DFT results

Crystal & Space group & Case & Theory & Work function φ [eV] \\
\hline
(111) SbTe5 surface & #10 & - & r2SCAN+rVV10 & 4.64 \\
Mn3FeCo4 intermetallic & #123 & (110) surface & DFT-r2SCAN & 4.52 \\
Y3Sn4 intermetallic & #63 & (114) surface & DFT-r2SCAN & 3.82 \\
Co5Al6 & Immm & (011) surface & DFT-r2SCAN & 3.95 \\
Hf2Al & I4/mcm & (112) surface & DFT-r2SCAN & 3.75 \\
Hf3CuN & Cmcm & (130) surface & DFT-r2SCAN & 3.89 \\
silver bismuth selenide Ag3BiSe4 & #12 & (42-1) surface & r2SCAN+rVV10 & 4.99 \\
radium tantalum selenide RaTaSe3 & #194 & (21-30) surface & r2SCAN+rVV10 & 3.58 \\